According to HSE06 ΔSCF on r2SCAN+rVV10 geometries, an Al atom (in CH3AlCl; bonded to C and Cl, and to 3 O of the surface) of the adsorbed product of the step O-H* + AlMe2Cl → O-AlMeCl* + CH4 on hydroxylated α-Al2O3(0001), with 15.3 bridging OH per nm² (coverage 0.73 per nm²) (remark: its lab check passed, but had no case like this; the product may have lower forms) has an Al 2p3/2 core-level shift with respect to the substrate line of 0.32 eV.
According to RPBE ΔSCF on r2SCAN+rVV10 geometries, a surface Al atom (bonded to 6 Ru and 4 Al, and to Al of the adsorbate; 0.1 Å below the adsorbate-free surface's top heavy atom) beside intact adsorbed AlMe3 on bare RuAl(110) (coverage 1.00 per nm²) (remark: its lab check passed, but had no case like this) has an Al 2p3/2 core-level shift with respect to the substrate line of 0.12 eV.
According to r2SCAN ΔSCF on r2SCAN+rVV10 geometries, a surface Al atom (bonded to 6 Ni and 2 Al, and to N of the adsorbate; 0.2 Å above the adsorbate-free surface's top heavy atom) beside intact adsorbed tBuNH2 on bare, unpassivated (110) NiAl (adsorption density 1.08 nm⁻²) (remark: its lab check passed, but had no case like this) has an Al 2p3/2 core-level shift with respect to the substrate line of 0.37 eV, a ΔBE_initial(Al 2p3/2) vs. substrate peak of 0.48 eV and a final-state contribution to the Al 2p3/2 core-level shift relative to the substrate peak of -0.11 eV.